First-principles data

r2SCAN run on TaN (#187), Mo_i diffusion (remark: not checked against measurements; a lower, disordered structure isn't counted; a lower path may be missing) finished: migration barrier within the (001) plane = 2.19 eV, transition-state solution energy of Mo, highest saddle, vs. elemental bulk Mo = 15.97 eV
r2SCAN run on amorphous multicomponent oxide with In, Ga and Zn cations in a mole ratio of 5:1:3, In atom (bonded to 6 O; 3.84 Å from the defect) at an O vacancy holding one H (charge +1; as H on metal; the missing O was bonded to 3 In and 1 Zn; nearest metals In at 2.0 Å, In at 2.4 Å, In at 2.5 Å, Zn at 2.9 Å and In at 3.4 Å) (remark: such values missed their lab check, which had only other elements; a learned potential made the glass; the structure isn't a minimum in HSE06) finished: C_Q(¹¹⁵In) = -102 MHz, η (EFG) = 0.71
RPBE on rescaled rev-vdW-DF2 geometries run on substitutional N at a top-layer Si site of the Si-terminated PtSi(011) surface, b < a < c setting, N relaxes off-site (remark: the same calculation in rev-vdW-DF2 missed its lab check on pure metals) finished: formation energy of substitutional N at the Si site relative to NH3(g) − 3/2 H2(g) and Si(s) = 2.97 eV
BEEF-vdW on rev-vdW-DF2 geometries run on bare (110)-oriented tungsten surface, ordered monolayer of the amine C12H27N (R-NH2 → RNH2*, R = dodecyl), 4.04 molecules/nm², 2 per cell (remark: not checked against measurements) finished: grafting energy per molecule from the vapour onto the ungrafted surface (favourable when negative) = -1.45 eV, bare-substrate work function = 5.07 eV